Calculated properties

Calculations on D019 WCo3 (P63/mmc) (+1.2% biaxial strain in the (0001) plane) with HSEsol yield a total magnetic moment per atom of 0.62 μB per atom. With LDA, we obtain for monoclinic CoIrNi$_2$Cu$_2$ (C2/m) a total magnetic moment per atom of 0.44 μB per atom. Calculations on trigonal Fe$_9$Al$_3$O$_2$ (P-3m1) with HSE yield a total magnetic moment per atom of 1.58 μB per atom. With r²SCAN, we obtain for Sn2Cr3Te8 (C2/m) a total magnetic moment per atom of 0.63 μB per atom. With mBEEF, we obtain for VCd (P21/m) a total magnetic moment per atom of 0.19 μB per atom. Calculations on tetragonal Zr$_4$Co$_3$NiSi$_4$ (I-42m) with GGA-PBEsol (remark: doubtful: the smearing may have much effect on the result) yield a total magnetic moment per atom of 0.21 μB per atom. With r²SCAN, we obtain for tetragonal TaMoCo$_4$Al$_2$ (P4/mmm) a total magnetic moment per atom of 0.62 μB per atom. Calculations on MnRh2Ni6 (C2/m) with BLYP yield a total magnetic moment per atom of 0.70 μB per atom. Calculations on Co2AlSn (I4/mmm) with SCAN+rVV10 yield a total magnetic moment per atom of 0.36 μB per atom. Calculations on hexagonal Sc$_3$Co$_2$Al$_4$ (P-6) (ferromagnetic configuration) with GGA-PBEsol yield a total magnetic moment per atom of 0.06 μB per atom. With WC, we obtain for L12 Fe$_3$Ga (Pm-3m) (uniaxial [111] strain of -2.25%) a total magnetic moment per atom of 1.67 μB per atom. Calculations on hexagonal VPb$_2$ (P6$_2$22) with GGA-PBEsol (remark: not the ground state) yield a total magnetic moment per atom of 0.40 μB per atom. Calculations on LiAgVF6 (P312) with GGA-PBEsol yield a total magnetic moment per atom of 0.11 μB per atom. With MS-B86bl, we obtain for orthorhombic ErSeI (Pmmn) (remark: not the ground state) a total magnetic moment per atom of 1.00 μB per atom. With HSE, we obtain for tetragonal MgMnCu$_2$N (P4/mmm) a total magnetic moment per atom of 0.00 μB per atom. With HSE, we obtain for FeBiO4 (I41md) (remark: doubtful: a missing or small moment may come from starting with too little spin, or none) a total magnetic moment per atom of 0.50 μB per atom. With HSE, we obtain for MnRh (Pm-3m) (spins up-up-down) a total magnetic moment per atom of 0.89 μB per atom. Calculations on CoAg (R-3m) (spins ferromagnetic) with LDA yield a total magnetic moment per atom of 0.81 μB per atom. Experiment gives VCoSb (C1b, F-43m) a saturation moment per atom of 0.06 μB (annealed at 850 C, weak itinerant ferromagnet, static magnetization). Calculations on cubic VCoSb (F-43m) (tetrahedral spin order) with HSE yield a total magnetic moment per atom of 0.00 μB per atom. With HSE, we obtain for ErPdAs (F-43m) (on the lattice of ErPdSb) a total magnetic moment per atom of 1.00 μB per atom. With r²SCAN+rVV10, we obtain for monoclinic MnNbSe$_3$ (P2$_1$/m) (same cell size and shape as MnVSe$_3$) a total magnetic moment per atom of 0.00 μB per atom. Calculations on tetragonal Rb$_3$RhO$_4$ (I4/mmm) with HSE yield a total magnetic moment per atom of 0.25 μB per atom. With LAK, we obtain for cubic Sr$_2$LuFeO$_6$ (Fm-3m) a total magnetic moment per atom of 0.30 μB per atom. Calculations on MgCo2Pb (P4/mmm) (on the lattice of MgCo2Sn) with PBEsol+SOC yield a total magnetic moment per atom of 0.00 μB per atom. Calculations on trigonal Cr$_4$VSe$_8$ (P-3m1) with r²SCAN yield a total magnetic moment per atom of 1.00 μB per atom. Calculations on tetragonal HfMn$_2$Ni$_9$ (P4/mmm) with r²SCAN yield a total magnetic moment per atom of 0.93 μB per atom. Calculations on tetragonal MnFePtNi$_9$ (P4mm) with LDA yield a total magnetic moment per atom of 0.94 μB per atom. With MS0, we obtain for MnIrCoPb (F-43m) a total magnetic moment per atom of 1.31 μB per atom. With GGA-PBEsol, we obtain for orthorhombic EuCd$_2$ (Imma) a total magnetic moment per atom of 2.33 μB per atom. Calculations on tetragonal CuTiF$_6$ (I4/m) with optB88-vdW yield a total magnetic moment per atom of 0.12 μB per atom. Calculations on rhombohedral NiB$_2$SiO$_6$ (R-3) with AM05+SOC yield a total magnetic moment per atom of 0.20 μB per atom. With HSE, we obtain for rhombohedral MnHgTe$_2$ (R-3m) (ferromagnetic alignment) a total magnetic moment per atom of 0.87 μB per atom.